Simulation summary

With PBEsol ΔSCF on r2SCAN+rVV10 geometries, we obtain for a surface Hf atom (bonded to 6 O, and to N of the adsorbate; 1.3 Å below the adsorbate-free surface's top heavy atom) beside intact adsorbed pyridine on bare monoclinic HfO2(-111) (coverage 0.76 per nm²) (remark: its lab check passed, but had no case like this; its calibration, in a metal, may not carry over; less sure for a transition metal in a compound) a Hf 4f7/2 core-electron binding energy (CEBE) from the adsorbate-free substrate's vacuum level on a scale anchored to one measured line of 21.26 eV.